DFT results

MgBeTe2 (P-4m2), electrons / HSE06 with spin–orbit coupling / maximum power factor per unit relaxation time (PF/τ) at 300 K 11 ×10¹⁰ W/(m K² s) / maximum power factor per unit relaxation time (PF/τ) at 600 K 33 ×10¹⁰ W/(m K² s) / maximum power factor per unit relaxation time (PF/τ) at 900 K 72 ×10¹⁰ W/(m K² s)
SrSn(PO4)2 (C2/c), electrons / HSE06 with spin–orbit coupling / maximum power factor per unit relaxation time (PF/τ) at 300 K 3.3 ×10¹⁰ W/(m K² s) / maximum power factor per unit relaxation time (PF/τ) at 600 K 8.7 ×10¹⁰ W/(m K² s) / maximum power factor per unit relaxation time (PF/τ) at 900 K 15 ×10¹⁰ W/(m K² s)
BaZn(CO3)2 (R-3), holes / r2SCAN with spin–orbit coupling (remark: The holes are so heavy that they may hop rather than move in bands, which the calculation assumes) / maximum power factor per unit relaxation time (PF/τ) at 300 K 18 ×10¹⁰ W/(m K² s) / maximum power factor per unit relaxation time (PF/τ) at 600 K 18 ×10¹⁰ W/(m K² s) / maximum power factor per unit relaxation time (PF/τ) at 900 K 16 ×10¹⁰ W/(m K² s)
tetragonal MgCdSi$_2$P$_4$ (I-4), electron transport / HSE06 with spin–orbit coupling / maximum power factor per unit relaxation time (PF/τ) at 300 K 6.9 ×10¹⁰ W/(m K² s) / maximum power factor per unit relaxation time (PF/τ) at 600 K 23 ×10¹⁰ W/(m K² s) / maximum power factor per unit relaxation time (PF/τ) at 900 K 44 ×10¹⁰ W/(m K² s)
Cu3TaSe2S2 (Cmm2), electrons / r2SCAN with spin–orbit coupling / maximum power factor per unit relaxation time (PF/τ) at 300 K 16 ×10¹⁰ W/(m K² s) / maximum power factor per unit relaxation time (PF/τ) at 600 K 30 ×10¹⁰ W/(m K² s) / maximum power factor per unit relaxation time (PF/τ) at 900 K 36 ×10¹⁰ W/(m K² s)
monoclinic W$_2$SeS$_3$ (Pm), electron transport / r2SCAN with spin–orbit coupling (remark: The undoped crystal's own electrons and holes change the coefficient by 10 μV/K or more up to 10¹⁸ per cm³ at 900 K, and the second set's often at heavier doping and lower temperature too. Those values hang on the gap, and on giving electrons and holes the same relaxation time. r2SCAN usually makes a gap too narrow. HSE06 gives these bands a gap of 1.39 eV) / maximum power factor per unit relaxation time (PF/τ) at 300 K 18 ×10¹⁰ W/(m K² s) / maximum power factor per unit relaxation time (PF/τ) at 600 K 53 ×10¹⁰ W/(m K² s) / maximum power factor per unit relaxation time (PF/τ) at 900 K 87 ×10¹⁰ W/(m K² s)
cubic Na3PSe4 (I-43m), electrons / r2SCAN with spin–orbit coupling / maximum power factor per unit relaxation time (PF/τ) at 300 K 3.0 ×10¹⁰ W/(m K² s) / maximum power factor per unit relaxation time (PF/τ) at 600 K 8.2 ×10¹⁰ W/(m K² s) / maximum power factor per unit relaxation time (PF/τ) at 900 K 14 ×10¹⁰ W/(m K² s)
huntite-type YGa$_3$(BO$_3$)$_4$ (R32), p-type carriers / HSE06 with spin–orbit coupling / maximum power factor per unit relaxation time (PF/τ) at 300 K 14 ×10¹⁰ W/(m K² s) / maximum power factor per unit relaxation time (PF/τ) at 600 K 15 ×10¹⁰ W/(m K² s) / maximum power factor per unit relaxation time (PF/τ) at 900 K 16 ×10¹⁰ W/(m K² s)
monoclinic barium gold scandium selenide BaAuScSe$_3$ (P2$_1$/m), p-type carriers / HSE06 with spin–orbit coupling / maximum power factor per unit relaxation time (PF/τ) at 300 K 4.4 ×10¹⁰ W/(m K² s) / maximum power factor per unit relaxation time (PF/τ) at 600 K 11 ×10¹⁰ W/(m K² s) / maximum power factor per unit relaxation time (PF/τ) at 900 K 15 ×10¹⁰ W/(m K² s)
Cs4PbCl6 (R-3c), electrons / r2SCAN with spin–orbit coupling (remark: The electrons are so heavy that they may hop rather than move in bands, which the calculation assumes) / maximum power factor per unit relaxation time (PF/τ) at 300 K 2.7 ×10¹⁰ W/(m K² s) / maximum power factor per unit relaxation time (PF/τ) at 600 K 1.8 ×10¹⁰ W/(m K² s) / maximum power factor per unit relaxation time (PF/τ) at 900 K 1.3 ×10¹⁰ W/(m K² s)
triclinic lanthanum tungsten oxide La$_2$W$_2$O$_9$ (P-1), electron transport / r2SCAN with spin–orbit coupling (remark: The electrons are so heavy that they may hop rather than move in bands, which the calculation assumes) / maximum power factor per unit relaxation time (PF/τ) at 300 K 5.2 ×10¹⁰ W/(m K² s) / maximum power factor per unit relaxation time (PF/τ) at 600 K 4.5 ×10¹⁰ W/(m K² s) / maximum power factor per unit relaxation time (PF/τ) at 900 K 3.8 ×10¹⁰ W/(m K² s)
C6H6KNaO7 (P-1), electrons / r2SCAN with spin–orbit coupling (remark: The electrons are so heavy that they may hop rather than move in bands, which the calculation assumes) / maximum power factor per unit relaxation time (PF/τ) at 300 K 2.9 ×10¹⁰ W/(m K² s) / maximum power factor per unit relaxation time (PF/τ) at 600 K 3.1 ×10¹⁰ W/(m K² s) / maximum power factor per unit relaxation time (PF/τ) at 900 K 3.6 ×10¹⁰ W/(m K² s)